First-principles data

When rhombohedral Mg₂YAsO₆ (R3) (R3 order with 54% unlike pairs) is calculated with RPA@r2SCAN, the energy difference ΔE with respect to the R3 arrangement having 100% dissimilar-atom pairs is -34.70 meV atom⁻¹.